Relaxed structures from a DFT study of interstitial Si near the interface of Si4O5N2 on Si(001)

They can include metastable forms and reference structures, such as a clean host or a free molecule. Learned potentials proposed many of the starting structures, and made any amorphous part.

A periodic cell (H6N22O54Si155, charge +2), relaxed in r2SCAN:
237
Lattice="11.5491 0 0 0 11.5491 0 -0.5436 -0.5228 28.8671" pbc="T T T"
O 10.893 7.301 0.196
O 0.368 11.343 0.295
O 3.275 11.312 0.312
Si 10.276 11.402 0.519
Si 9.275 3.836 0.583
O 5.123 6.016 0.577
Si 4.546 7.529 0.634
Si 4.917 11.245 0.612
Si 2.176 3.547 0.662
Si 5.186 3.275 0.837
Si 9.441 7.446 1.025
Si 2.251 7.575 1.015
Si 1.82 11.34 1.112
Si 9.545 1.78 1.816
O 5.56 8.072 1.791
Si 5.454 5.237 2.025
Si 1.77 5.514 2.018
Si 9.533 9.574 1.976
Si 5.472 1.442 2.13
Si 1.819 1.812 2.23
Si 9.352 5.507 2.237
Si 5.522 9.655 2.263
Si 1.798 9.413 2.37
Si 7.569 1.709 3.257
Si 11.339 1.85 3.409
Si 11.386 5.548 3.421
Si 7.365 5.6 3.414
Si 7.595 9.648 3.385
Si 3.631 5.549 3.491
Si 11.326 9.446 3.513
Si 3.684 1.71 3.622
Si 3.678 9.553 3.718
Si 7.484 3.641 4.721
Si 7.486 7.605 4.691
Si 7.573 -0.074 4.812
Si 11.346 7.487 4.801
Si 11.358 11.44 4.775
Si 3.692 3.675 4.9
Si 11.37 3.695 4.853
Si 3.686 7.501 4.851
Si 3.638 11.431 5.037
Si 9.404 3.695 6.148
Si 9.398 7.524 6.117
Si 1.742 3.675 6.222
Si 5.637 3.66 6.201
Si 1.73 7.525 6.167
Si 5.628 7.542 6.157
Si 1.666 11.424 6.24
Si 5.653 11.412 6.211
Si 9.473 11.435 6.178
Si 5.647 5.619 7.526
Si 9.414 5.626 7.522
Si 1.71 9.463 7.517
Si 5.615 9.457 7.525
Si 9.447 9.468 7.486
Si 1.731 1.772 7.595
Si 5.628 1.756 7.577
Si 9.455 1.786 7.551
Si 1.745 5.623 7.557
Si 3.655 9.481 8.845
Si 3.688 1.747 8.904
Si 7.542 1.749 8.923
Si 11.369 1.771 8.933
Si 3.703 5.632 8.887
Si 7.529 5.631 8.927
Si 11.354 5.629 8.899
Si 7.54 9.464 8.873
Si 11.358 9.472 8.88
Si 3.701 3.683 10.228
Si 7.525 3.682 10.244
Si 3.675 7.587 10.233
Si -0.169 -0.172 10.279
Si 3.682 -0.183 10.251
Si -0.163 3.693 10.26
Si -0.164 7.578 10.254
Si 7.55 7.577 10.269
Si 7.516 11.359 10.27
Si 1.785 -0.201 11.634
Si 5.582 -0.155 11.642
Si 9.447 3.636 11.573
Si 1.788 3.661 11.594
Si 5.61 3.711 11.601
Si 1.761 7.547 11.63
Si 9.486 7.576 11.628
Si 5.598 7.695 11.587
Si 9.441 11.331 11.619
Si 9.531 5.571 12.85
Si 5.598 5.732 12.81
Si 9.379 1.713 12.937
Si 1.813 5.576 12.944
Si 1.783 1.736 12.974
Si 5.563 1.782 12.977
Si 1.826 9.449 13.049
Si 5.626 9.55 13.114
Si 9.47 9.468 13.07
Si 7.569 5.827 14.038
Si -0.221 1.528 14.205
Si -0.141 5.408 14.263
Si 3.768 5.745 14.265
Si 3.68 1.828 14.405
Si 7.472 1.757 14.352
Si -0.109 9.349 14.381
Si 3.707 9.518 14.525
Si 7.577 9.639 14.509
Si 7.274 3.907 15.246
Si -0.194 3.362 15.586
Si 3.746 3.862 15.64
Si -0.02 7.309 15.571
Si 7.628 7.575 15.616
Si -0.193 -0.279 15.746
Si 3.682 -0.034 15.847
Si 3.828 7.534 15.85
Si 7.558 0.037 16.01
H 9.935 3.095 16.231
Si 5.637 4.508 16.796
Si 9.598 7.106 16.822
Si 8.735 3.988 16.908
Si 1.845 6.818 16.912
Si 5.858 6.847 16.948
Si 1.66 0.341 17.026
Si 5.538 -0.035 17.329
Si 9.608 -0.018 17.332
Si 2.352 4.509 17.38
Si 1.052 2.641 17.465
N 9.445 5.41 17.473
O 8.179 2.825 17.927
O 5.412 10.09 18.205
O 9.333 10.217 18.237
O 1.508 7.556 18.33
O 5.919 3.965 18.358
O 10.186 1.083 18.454
N 5.528 1.331 18.475
O 6.378 7 18.5
N 9.876 7.674 18.476
Si 6.736 2.608 18.704
O 2.802 4.447 18.995
Si 9.809 6.046 19.029
N 0.68 2.686 19.206
Si 1.84 11.08 19.253
Si 9.382 9.056 19.355
O 3.604 8.453 19.532
Si 4.505 9.81 19.55
N 3.511 -0.289 19.592
O -0.326 5.491 19.581
Si 11.032 1.601 19.739
Si 4.392 1.209 19.816
Si 2.02 8.087 19.751
Si 7.201 7.08 19.899
N 7.867 8.685 20.036
Si 2.049 3.446 20.061
N 8.537 5.94 20.135
N 1.358 9.626 20.06
O 0.451 0.255 20.24
O 7.25 2.331 20.197
N 3.227 2.313 20.608
O 10.294 9.639 20.639
O 5.462 9.659 20.831
O 7.533 -0.29 20.876
H 6.185 6.863 20.925
O 1.491 7.018 20.866
O 10.125 1.986 21.007
Si 0.468 5.73 20.99
Si 7.061 9.725 21.122
Si 0.161 10.282 21.07
O 1.392 4.389 21.237
Si 6.925 1.165 21.304
N 5.234 1.089 21.353
Si 9.021 5.603 21.754
H 2.861 0.306 22.146
Si 3.738 1.476 22.118
O 8.764 4.041 22.055
N 10.722 5.921 22.1
Si 9.22 2.521 22.292
O 7.862 1.651 22.531
O 8.028 6.57 22.585
O 7.359 9.196 22.625
O 0.486 10.592 22.606
Si 7.201 7.741 23.343
O 5.605 7.407 23.355
O 3.826 2.013 23.642
O 10.117 2.379 23.602
H 1.24 4.737 23.764
Si 10.909 6.135 23.804
O 10.701 7.709 24.145
Si 0.962 10.924 24.192
N 0.826 5.45 24.35
O 3.196 8.067 24.303
O 2.469 -0.076 24.417
H 7.08 4.266 24.438
O 9.589 5.458 24.476
O 0.013 0.555 24.714
Si 4.674 7.492 24.683
N 7.791 7.701 24.942
Si 3.531 1.037 24.96
Si 10.435 1.666 25.018
N 0.831 9.457 25.036
N 7.08 4.915 25.21
O 4.886 0.285 25.415
O 4.577 6.012 25.374
Si 8.351 6.046 25.36
Si 10.86 8.756 25.378
Si 2.165 8.501 25.501
O 9.754 9.923 25.451
O 9.157 0.923 25.665
N 5.334 8.61 25.809
O 10.943 2.822 26.002
Si 1.334 5.558 26
Si 7.014 8.813 26.041
N 7.23 10.537 26.017
O 2.986 1.959 26.161
Si 5.698 5.133 26.191
O 1.785 7.094 26.21
Si 8.849 11.002 26.277
O 2.464 4.485 26.428
O 2.914 9.409 26.597
Si 5.898 -0.088 26.653
N 5.069 3.66 26.809
O 10.875 7.95 26.773
Si 3.377 3.29 27.046
N -0.013 5.278 27.035
N 8.859 6.165 26.97
Si 4.396 9.104 27.15
O 6.464 1.284 27.304
Si -0.415 3.639 27.38
O 6.269 6.039 27.425
Si 10.445 6.534 27.462
O 7.414 8.38 27.56
Si 6.063 2.74 27.936
N 5.054 10.532 27.865
O 9.168 10.976 27.865
Si 7.6 6.799 27.968
O 0.718 2.836 28.192
O 4.291 7.885 28.188
O 9.89 3.621 28.372
O 7.426 3.43 28.464
H 1.193 7.298 28.525
N 3.175 2.976 28.752

A periodic cell (H6N22O54Si155, charge +1, net moment 1 μB), relaxed in r2SCAN:
237
Lattice="11.5491 0 0 0 11.5491 0 -0.5436 -0.5228 28.8671" pbc="T T T"
O 10.892 7.32 0.194
O 0.36 11.342 0.29
O 3.269 11.309 0.305
Si 10.268 11.407 0.512
Si 2.175 3.548 0.642
Si 9.274 3.845 0.59
O 5.113 6.02 0.573
Si 4.539 7.534 0.629
Si 4.912 11.247 0.607
Si 5.189 3.281 0.83
Si 9.438 7.454 1.024
Si 2.244 7.582 1.014
Si 1.813 11.341 1.107
Si 9.537 1.783 1.813
O 5.556 8.079 1.782
Si 5.444 5.243 2.023
Si 1.76 5.516 2.006
Si 9.521 9.581 1.976
Si 5.464 1.446 2.123
Si 1.81 1.818 2.216
Si 9.338 5.518 2.241
Si 5.513 9.659 2.263
Si 1.788 9.418 2.372
Si 7.559 1.712 3.257
Si 11.332 1.853 3.404
Si 7.351 5.609 3.418
Si 11.376 5.553 3.417
Si 7.583 9.653 3.39
Si 3.618 5.552 3.486
Si 11.315 9.451 3.514
Si 3.673 1.715 3.612
Si 3.669 9.556 3.719
Si 7.471 3.645 4.721
Si 7.47 7.611 4.702
Si 7.56 -0.068 4.817
Si 11.359 3.698 4.847
Si 11.333 7.491 4.803
Si 11.346 11.446 4.776
Si 3.678 3.678 4.894
Si 3.672 7.503 4.852
Si 3.625 11.438 5.033
Si 9.395 3.697 6.144
Si 9.386 7.527 6.125
Si 9.461 -0.108 6.182
Si 1.729 3.678 6.219
Si 5.619 3.663 6.198
Si 1.716 7.529 6.17
Si 5.609 7.546 6.168
Si 1.654 11.431 6.24
Si 5.635 11.421 6.214
Si 5.628 5.616 7.532
Si 9.403 5.622 7.525
Si 1.694 9.47 7.517
Si 5.589 9.467 7.532
Si 9.432 9.475 7.494
Si 1.715 1.779 7.597
Si 5.609 1.765 7.582
Si 9.443 1.795 7.555
Si 1.73 5.623 7.558
Si 3.667 1.756 8.912
Si 7.526 1.762 8.923
Si 11.356 1.78 8.941
Si 3.682 5.63 8.894
Si 7.514 5.617 8.926
Si 11.343 5.626 8.906
Si 3.628 9.493 8.86
Si 7.516 9.471 8.873
Si 11.347 9.479 8.887
Si 3.674 3.685 10.249
Si 3.651 7.588 10.234
Si 7.532 7.568 10.249
Si -0.184 -0.163 10.287
Si 3.647 -0.166 10.27
Si 7.492 -0.176 10.266
Si -0.178 3.696 10.28
Si 7.51 3.679 10.268
Si -0.174 7.579 10.254
Si 9.418 -0.209 11.609
Si 5.559 -0.134 11.64
Si 9.436 3.635 11.601
Si 1.766 3.665 11.629
Si 5.583 3.709 11.621
Si 1.745 7.541 11.643
Si 9.463 7.566 11.605
Si 5.586 7.679 11.567
Si 1.752 -0.169 11.672
Si 5.572 5.736 12.822
Si 9.523 5.589 12.859
Si 9.367 1.695 12.957
Si 5.514 1.786 13.011
Si 1.777 5.579 12.981
Si 1.817 9.454 13.047
Si 9.448 9.459 13.03
Si 1.72 1.761 13.051
Si 5.642 9.543 13.063
Si 7.55 5.825 14.031
Si 11.269 1.58 14.312
Si 7.444 1.786 14.346
Si -0.177 5.383 14.303
Si 3.745 5.746 14.291
Si -0.144 9.334 14.342
Si 3.632 1.847 14.469
Si 3.748 9.509 14.468
Si 7.573 9.638 14.483
Si 7.291 3.925 15.27
Si -0.041 7.321 15.563
Si 7.621 7.582 15.602
Si 10.948 3.411 15.693
Si 3.731 3.89 15.711
Si -0.213 11.22 15.735
Si 3.732 -0.093 15.828
Si 3.844 7.573 15.84
Si 7.579 0.041 15.976
Si 8.944 3.908 16.776
Si 5.667 4.507 16.802
Si 9.581 7.106 16.82
Si 1.85 6.947 16.913
Si 5.864 6.851 16.947
Si 1.728 -0.295 16.993
H 1.608 1.721 16.962
Si 5.585 -0.059 17.312
Si 9.615 -0.036 17.324
Si 0.855 2.987 17.422
Si 2.329 4.672 17.394
N 9.389 5.439 17.463
O 8.248 2.771 17.811
O 5.467 10.074 18.207
O 1.491 7.657 18.345
O 9.291 10.226 18.253
O 10.229 1.056 18.431
N 5.577 1.328 18.432
O 6 3.957 18.353
O 6.377 7.024 18.503
N 9.882 7.682 18.475
Si 6.833 2.592 18.625
O 2.821 4.46 18.991
Si 9.797 6.041 19.001
N 0.704 2.691 19.167
Si 1.893 11.017 19.265
Si 9.393 9.057 19.356
O 3.635 8.448 19.537
Si 4.543 9.805 19.54
N 3.566 -0.286 19.578
O -0.336 5.483 19.569
Si 11.08 1.585 19.702
Si 4.436 1.22 19.769
Si 2.047 8.097 19.781
Si 7.211 7.077 19.894
Si 2.069 3.437 20.033
O 7.355 2.289 20.118
N 8.543 5.94 20.135
N 7.89 8.672 20.057
O 0.485 0.245 20.223
N 1.433 9.624 20.199
N 3.251 2.307 20.579
O 10.325 9.65 20.626
O 1.526 6.976 20.85
O 5.485 9.66 20.838
O 7.571 -0.306 20.877
H 6.2 6.86 20.928
O 10.182 1.98 20.983
Si 0.478 5.711 20.965
Si 7.082 9.718 21.126
Si 0.175 10.305 21.093
O 1.393 4.364 21.22
N 5.291 1.13 21.306
Si 6.982 1.169 21.25
Si 9.041 5.603 21.739
O 8.812 4.036 22.046
H 2.947 0.281 22.127
Si 3.789 1.476 22.078
N 10.742 5.926 22.092
Si 9.27 2.513 22.257
O 7.903 1.657 22.49
O 8.047 6.552 22.599
O 7.373 9.192 22.636
O 0.43 10.665 22.637
Si 7.216 7.733 23.337
O 5.618 7.399 23.353
O 3.861 2.012 23.61
O 10.152 2.354 23.582
H 1.308 4.806 23.737
Si 10.924 6.14 23.792
O 10.709 7.716 24.135
Si 0.954 10.954 24.206
O 3.204 8.064 24.297
O 2.469 -0.054 24.4
H 7.093 4.275 24.428
N 0.835 5.455 24.353
O 9.614 5.464 24.486
Si 4.682 7.49 24.675
O 0.031 0.574 24.8
Si 3.544 1.051 24.93
N 7.8 7.699 24.941
Si 10.428 1.677 25.021
N 0.837 9.467 25.028
N 7.096 4.915 25.209
O 4.885 0.287 25.409
O 4.588 6.01 25.368
Si 8.366 6.048 25.356
Si 10.865 8.764 25.366
O 9.758 9.931 25.44
Si 2.171 8.51 25.489
O 9.14 0.929 25.647
N 5.339 8.608 25.804
O 10.883 2.854 26.009
Si 1.341 5.57 26
Si 7.019 8.812 26.034
N 7.229 10.537 26.012
O 2.998 1.982 26.127
Si 5.711 5.135 26.185
O 1.792 7.108 26.211
Si 8.847 11.008 26.264
O 2.476 4.504 26.432
Si 5.896 -0.088 26.646
O 2.922 9.421 26.581
N 5.08 3.663 26.804
O 10.875 7.962 26.765
Si 3.386 3.298 27.032
N -0.006 5.294 27.036
N 8.866 6.169 26.971
Si 4.398 9.105 27.142
O 6.461 1.283 27.3
Si -0.421 3.658 27.382
O 6.274 6.039 27.424
Si 10.449 6.548 27.46
O 7.416 8.383 27.556
Si 6.071 2.742 27.93
N 5.054 10.532 27.86
O 9.169 10.986 27.853
Si 7.604 6.802 27.965
O 0.727 2.841 28.162
O 4.283 7.885 28.179
O 7.446 3.424 28.441
O 9.917 3.656 28.417
H 1.191 7.314 28.524
N 3.18 2.974 28.738

A periodic cell (H6N22O54Si155, charge +1, net moment 1 μB), relaxed in r2SCAN:
237
Lattice="11.5491 0 0 0 11.5491 0 -0.5436 -0.5228 28.8671" pbc="T T T"
O 10.894 7.304 0.196
O 0.364 11.349 0.296
O 3.273 11.317 0.309
Si 10.272 11.403 0.529
Si 9.278 3.839 0.582
O 5.118 6.019 0.576
Si 4.544 7.532 0.634
Si 4.915 11.248 0.612
Si 2.185 3.552 0.664
Si 5.191 3.277 0.834
Si 9.442 7.45 1.025
Si 2.249 7.581 1.016
Si 1.817 11.347 1.112
Si 9.542 1.785 1.819
O 5.557 8.077 1.79
Si 5.451 5.24 2.025
Si 1.77 5.519 2.018
Si 9.528 9.577 1.981
Si 5.469 1.445 2.13
Si 1.816 1.819 2.229
Si 9.348 5.512 2.236
Si 5.516 9.659 2.264
Si 1.793 9.419 2.37
Si 7.564 1.716 3.26
Si 11.336 1.857 3.411
Si 7.361 5.606 3.414
Si 11.382 5.553 3.421
Si 7.588 9.653 3.388
Si 3.628 5.555 3.492
Si 11.322 9.451 3.517
Si 3.679 1.719 3.619
Si 3.671 9.56 3.718
Si 7.475 3.648 4.725
Si 7.477 7.61 4.695
Si 7.564 -0.066 4.814
Si 11.34 7.492 4.803
Si 11.35 11.447 4.777
Si 3.684 3.683 4.901
Si 11.362 3.702 4.855
Si 3.678 7.508 4.851
Si 3.627 11.441 5.032
Si 9.39 7.532 6.12
Si 9.464 -0.107 6.18
Si 1.734 3.683 6.225
Si 5.626 3.67 6.203
Si 9.395 3.702 6.152
Si 1.722 7.532 6.169
Si 5.616 7.551 6.16
Si 1.658 11.435 6.24
Si 5.637 11.426 6.206
Si 5.631 5.628 7.531
Si 9.402 5.634 7.526
Si 1.702 9.473 7.514
Si 5.592 9.474 7.517
Si 9.435 9.477 7.489
Si 1.718 1.781 7.598
Si 5.611 1.766 7.578
Si 9.443 1.794 7.555
Si 1.734 5.631 7.56
Si 3.672 1.758 8.911
Si 7.524 1.758 8.921
Si 11.357 1.783 8.938
Si 3.687 5.64 8.896
Si 7.513 5.64 8.928
Si 11.343 5.638 8.903
Si 3.639 9.494 8.852
Si 7.512 9.483 8.859
Si 11.353 9.485 8.877
Si 3.676 3.691 10.241
Si 7.507 3.689 10.243
Si 3.656 7.599 10.24
Si 7.514 7.602 10.249
Si -0.174 -0.163 10.281
Si 3.662 -0.171 10.262
Si 7.5 -0.181 10.268
Si -0.181 3.704 10.268
Si -0.173 7.593 10.251
Si 9.431 -0.199 11.608
Si 5.568 -0.15 11.644
Si 1.764 3.671 11.613
Si 5.591 3.712 11.604
Si 9.423 3.657 11.574
Si 1.747 7.556 11.64
Si 9.451 7.626 11.582
Si 5.579 7.69 11.598
Si 1.769 -0.173 11.657
Si 9.463 5.64 12.787
Si 5.559 5.723 12.826
Si 9.367 1.72 12.931
Si 1.732 1.757 13.016
Si 5.542 1.784 12.981
Si 1.754 5.587 12.959
Si 1.812 9.463 13.056
Si 9.46 9.489 13.057
Si 5.612 9.552 13.116
Si 7.539 5.825 14.031
Si -0.253 5.456 14.196
Si 11.273 1.603 14.258
Si 7.463 1.769 14.329
Si 3.727 5.71 14.276
Si 3.664 1.836 14.414
Si -0.126 9.378 14.386
Si 3.697 9.508 14.534
Si 7.572 9.641 14.5
Si 7.426 3.898 15.26
H 1.282 3.737 15.451
Si -0.042 7.324 15.541
Si -0.287 3.464 15.63
Si 7.63 7.578 15.608
Si -0.203 -0.245 15.746
Si 3.796 3.843 15.69
Si 3.681 -0.034 15.849
Si 3.825 7.505 15.845
Si 7.575 0.044 15.985
Si 9.093 3.888 16.795
Si 5.756 4.485 16.777
Si 9.602 7.104 16.819
Si 1.828 6.789 16.88
Si 5.872 6.833 16.939
Si 1.656 0.351 17.028
Si 5.565 -0.027 17.3
Si 9.614 -0.013 17.35
Si 2.307 4.467 17.383
Si 0.962 2.625 17.525
N 9.433 5.437 17.468
O 8.313 2.789 17.823
O 5.447 10.099 18.188
O 9.307 10.21 18.229
O 6.059 3.959 18.342
O 1.527 7.529 18.311
N 5.594 1.346 18.438
O 10.202 1.031 18.523
O 6.369 7.01 18.501
N 9.898 7.68 18.475
Si 6.883 2.591 18.626
O 2.763 4.455 19.005
Si 9.815 6.045 19.009
Si 1.871 11.079 19.239
N 0.692 2.658 19.284
Si 9.393 9.053 19.347
O 3.63 8.462 19.502
Si 4.532 9.823 19.524
N 3.548 -0.266 19.569
O -0.325 5.48 19.585
Si 2.046 8.078 19.72
Si 4.443 1.24 19.771
Si 11.053 1.567 19.792
Si 7.21 7.076 19.886
N 7.883 8.676 20.039
N 1.396 9.617 20.049
O 7.385 2.275 20.122
Si 2.057 3.444 20.087
N 8.55 5.947 20.132
O 0.489 0.235 20.269
N 3.267 2.325 20.603
O 10.321 9.632 20.627
O 1.509 7.019 20.848
O 5.478 9.673 20.818
O 7.581 -0.309 20.889
H 6.203 6.862 20.925
Si 0.482 5.734 20.979
O 10.159 1.948 21.069
Si 7.076 9.717 21.115
Si 0.193 10.259 21.058
N 5.295 1.124 21.303
Si 6.985 1.164 21.257
O 1.408 4.4 21.265
Si 9.038 5.611 21.739
O 8.791 4.046 22.045
H 2.958 0.277 22.129
Si 3.799 1.473 22.086
N 10.737 5.936 22.098
Si 9.231 2.527 22.304
O 7.864 1.668 22.52
O 8.04 6.556 22.597
O 7.357 9.187 22.624
O 0.509 10.556 22.603
Si 7.207 7.733 23.336
O 5.609 7.397 23.356
O 3.867 2.002 23.619
O 10.092 2.406 23.641
H 1.323 4.84 23.726
Si 10.918 6.144 23.798
O 10.7 7.719 24.143
Si 0.967 10.919 24.179
O 3.199 8.063 24.308
O 2.469 -0.064 24.405
H 7.086 4.275 24.43
N 0.831 5.459 24.355
O 9.609 5.464 24.488
O 0.002 0.547 24.687
Si 4.679 7.489 24.682
Si 3.544 1.041 24.938
N 7.794 7.7 24.939
Si 10.439 1.663 25.026
N 0.837 9.46 25.045
N 7.091 4.915 25.21
O 4.886 0.279 25.414
O 4.583 6.01 25.375
Si 8.361 6.049 25.356
Si 10.866 8.758 25.379
Si 2.17 8.501 25.506
O 9.758 9.922 25.463
O 9.167 0.921 25.687
N 5.338 8.609 25.807
O 10.964 2.805 26.017
Si 1.34 5.562 26.002
Si 7.018 8.812 26.035
N 7.232 10.537 26.016
O 2.998 1.97 26.136
Si 5.708 5.133 26.189
O 1.798 7.096 26.224
Si 8.851 10.999 26.287
O 2.471 4.491 26.433
O 2.922 9.414 26.596
Si 5.899 -0.089 26.651
N 5.077 3.66 26.807
O 10.882 7.948 26.772
Si 3.384 3.291 27.038
N -0.01 5.279 27.034
N 8.862 6.168 26.97
Si 4.402 9.104 27.15
O 6.465 1.284 27.3
Si -0.407 3.64 27.384
O 6.274 6.037 27.427
Si 10.448 6.534 27.462
O 7.416 8.381 27.556
Si 6.068 2.74 27.934
N 5.057 10.532 27.866
O 9.158 10.968 27.876
Si 7.603 6.801 27.967
O 0.724 2.84 28.199
O 4.294 7.884 28.185
O 9.896 3.629 28.375
O 7.435 3.429 28.455
H 1.191 7.304 28.527
N 3.181 2.973 28.745

A periodic cell (H6N22O54Si155, charge +1, net moment 1 μB), relaxed in r2SCAN:
237
Lattice="11.5491 0 0 0 11.5491 0 -0.5436 -0.5228 28.8671" pbc="T T T"
O 10.891 7.301 0.192
O 0.365 11.342 0.297
O 3.273 11.31 0.313
Si 10.272 11.398 0.525
Si 9.275 3.835 0.581
O 5.119 6.015 0.577
Si 4.544 7.528 0.633
Si 4.916 11.245 0.613
Si 2.18 3.549 0.667
Si 5.186 3.274 0.835
Si 9.44 7.445 1.022
Si 2.25 7.574 1.018
Si 1.818 11.339 1.114
Si 9.543 1.778 1.817
O 5.561 8.072 1.787
Si 5.452 5.236 2.025
Si 1.772 5.513 2.023
Si 9.531 9.57 1.98
Si 5.47 1.441 2.13
Si 1.819 1.811 2.232
Si 9.351 5.506 2.236
Si 5.521 9.654 2.264
Si 1.796 9.411 2.373
Si 7.567 1.705 3.261
Si 11.338 1.845 3.411
Si 11.383 5.544 3.423
Si 7.364 5.596 3.415
Si 7.592 9.643 3.389
Si 3.632 5.546 3.495
Si 11.324 9.441 3.517
Si 3.683 1.706 3.624
Si 3.677 9.548 3.719
Si 7.482 3.636 4.724
Si 7.484 7.6 4.695
Si 7.571 -0.079 4.817
Si 11.344 7.482 4.804
Si 11.356 11.434 4.779
Si 3.69 3.67 4.903
Si 11.367 3.69 4.854
Si 3.686 7.497 4.855
Si 3.636 11.425 5.039
Si 9.397 7.518 6.122
Si 1.739 3.669 6.223
Si 5.635 3.653 6.203
Si 9.402 3.688 6.152
Si 1.727 7.519 6.17
Si 5.626 7.536 6.163
Si 1.664 11.418 6.243
Si 5.648 11.405 6.216
Si 9.471 11.427 6.183
Si 5.647 5.612 7.529
Si 9.412 5.618 7.527
Si 1.707 9.456 7.521
Si 5.608 9.451 7.533
Si 9.445 9.461 7.493
Si 5.622 1.749 7.58
Si 1.726 1.767 7.597
Si 9.452 1.779 7.555
Si 1.741 5.616 7.559
Si 3.681 1.742 8.908
Si 7.537 1.741 8.925
Si 11.366 1.766 8.938
Si 3.7 5.625 8.884
Si 7.527 5.619 8.932
Si 11.352 5.621 8.906
Si 3.646 9.473 8.858
Si 7.534 9.455 8.875
Si 11.358 9.464 8.888
Si 3.696 3.681 10.227
Si 7.528 3.669 10.25
Si 3.664 7.57 10.239
Si -0.17 -0.178 10.284
Si 3.669 -0.186 10.261
Si -0.168 3.685 10.269
Si -0.167 7.567 10.264
Si 7.544 7.567 10.271
Si 7.512 11.35 10.271
Si 5.576 -0.159 11.64
Si 9.444 3.629 11.588
Si 1.788 3.666 11.595
Si 5.606 3.704 11.598
Si 1.754 7.524 11.647
Si 9.476 7.567 11.629
Si 5.59 7.679 11.588
Si 9.438 11.325 11.617
Si 1.774 -0.195 11.655
Si 5.588 5.718 12.815
Si 9.393 1.695 12.949
Si 9.539 5.57 12.862
Si 1.782 1.758 12.991
Si 5.568 1.78 12.974
Si 1.762 5.551 12.98
Si 1.82 9.435 13.05
Si 5.613 9.541 13.104
Si 9.466 9.459 13.066
Si 7.562 5.81 14.039
Si -0.203 1.495 14.226
Si 7.474 1.768 14.347
Si -0.19 5.279 14.31
Si 3.751 5.719 14.26
Si 3.69 1.828 14.408
Si -0.114 9.299 14.376
Si 3.702 9.509 14.527
Si 7.561 9.639 14.492
Si 7.337 3.903 15.279
Si -0.051 7.244 15.532
Si 7.614 7.582 15.599
Si 3.785 3.848 15.655
Si -0.185 11.205 15.734
Si 3.681 -0.037 15.85
Si 3.818 7.513 15.838
Si 10.845 3.076 15.853
Si 7.557 0.035 15.98
H 9.854 1.815 16.215
Si 5.683 4.505 16.796
Si 9.58 7.133 16.815
Si 8.926 3.952 16.87
Si 1.818 6.802 16.875
Si 5.857 6.848 16.943
Si 1.648 0.331 17.016
Si 5.554 -0.027 17.314
Si 9.611 0.056 17.287
Si 2.268 4.471 17.294
Si 0.915 2.609 17.447
N 9.36 5.486 17.491
O 8.225 2.848 17.916
O 5.423 10.101 18.201
O 9.273 10.263 18.18
O 1.523 7.535 18.309
O 5.946 3.972 18.363
O 10.168 1.022 18.549
N 5.561 1.342 18.462
O 6.359 7.029 18.502
N 9.88 7.731 18.462
Si 6.791 2.624 18.679
O 2.748 4.4 18.905
Si 9.788 6.102 19.016
N 0.663 2.674 19.216
Si 1.85 11.089 19.238
Si 9.367 9.123 19.308
O 3.609 8.469 19.519
Si 4.51 9.828 19.539
N 3.522 -0.268 19.584
O -0.35 5.52 19.566
Si 2.023 8.092 19.721
Si 4.41 1.233 19.79
Si 11.034 1.589 19.774
Si 7.199 7.124 19.887
Si 2.032 3.441 20.024
N 7.865 8.727 20.019
N 1.362 9.629 20.039
N 8.534 5.995 20.144
O 7.282 2.338 20.184
O 0.493 0.268 20.27
N 3.236 2.336 20.587
O 10.288 9.697 20.601
O 1.49 7.032 20.848
O 5.459 9.684 20.831
O 7.54 -0.271 20.901
H 6.195 6.922 20.931
Si 0.465 5.745 20.96
Si 0.169 10.29 21.048
O 10.153 1.984 21.06
Si 7.059 9.746 21.116
O 1.398 4.409 21.199
N 5.242 1.118 21.338
Si 6.933 1.191 21.295
Si 9.024 5.626 21.742
O 8.771 4.062 22.042
H 2.866 0.327 22.131
Si 3.742 1.497 22.092
N 10.73 5.933 22.093
Si 9.216 2.542 22.301
O 7.85 1.685 22.537
O 8.032 6.566 22.61
O 7.353 9.2 22.619
O 0.489 10.565 22.598
Si 7.199 7.749 23.337
O 5.603 7.41 23.357
O 3.827 2.019 23.628
O 10.084 2.417 23.635
H 1.303 4.817 23.729
Si 10.914 6.142 23.793
O 10.698 7.717 24.14
Si 0.956 10.923 24.172
O 3.192 8.068 24.307
O 2.459 -0.067 24.409
H 7.074 4.289 24.421
N 0.827 5.456 24.351
O 9.603 5.467 24.487
O -0.005 0.554 24.68
Si 4.672 7.495 24.682
Si 3.528 1.045 24.942
N 7.787 7.71 24.941
Si 10.431 1.669 25.019
N 0.828 9.464 25.039
N 7.084 4.92 25.208
O 4.878 0.287 25.41
O 4.577 6.015 25.375
Si 8.354 6.055 25.351
Si 10.858 8.759 25.374
Si 2.161 8.505 25.503
O 9.75 9.924 25.456
O 9.161 0.925 25.683
N 5.33 8.614 25.809
O 10.961 2.806 26.014
Si 1.334 5.562 25.998
Si 7.011 8.816 26.039
N 7.226 10.541 26.017
O 2.988 1.967 26.148
Si 5.701 5.137 26.188
O 1.787 7.098 26.218
Si 8.846 11.002 26.283
O 2.464 4.492 26.433
Si 5.89 -0.085 26.647
O 2.911 9.413 26.598
N 5.07 3.664 26.807
O 10.874 7.95 26.769
Si 3.378 3.293 27.041
N -0.016 5.279 27.031
N 8.855 6.171 26.966
Si 4.392 9.107 27.151
O 6.458 1.286 27.298
Si -0.412 3.64 27.381
O 6.268 6.039 27.427
Si 10.442 6.535 27.457
O 7.408 8.384 27.56
Si 6.062 2.741 27.933
N 5.05 10.535 27.863
O 9.16 10.967 27.872
Si 7.598 6.803 27.966
O 0.716 2.842 28.203
O 4.287 7.886 28.187
O 9.887 3.626 28.369
O 7.427 3.427 28.461
H 1.19 7.295 28.529
N 3.176 2.974 28.748
